Computed values

According to ωB97X-D3(BJ), ScCl3 + SiCl3 → ScCl2 + SiCl4 (abstraction, gas phase) has a first product's Hirshfeld charge on scandium of 0.66 e, a newly formed Si–Cl bond distance in product 2 of 2.02 Å, a Mayer bond order of the second product's new silicon–chlorine bond of 1.25 and a Hirshfeld charge at the Si center of the second product of 0.34 e.